Computed values

Q: What does CCSD(T)//ωB97X-D3(BJ) give for the gas-phase dissociative electron attachment e⁻ + AlH2Et → AlH2⁻ + C2H5 (remark: not checked against measurements)?
A: The 0 K thermochemical limit for the reaction is 2.14 eV.

Q: What does PBEsol give for randomly distributed Si vacancies in VSi2 (P6_222) (5.8 per 100 lattice sites, or 9% of the Si sites)?
A: The shortest V–V distance is 2.90 angstrom, the shortest V–Si distance is 2.40 angstrom and the shortest Si–Si distance is 2.39 angstrom.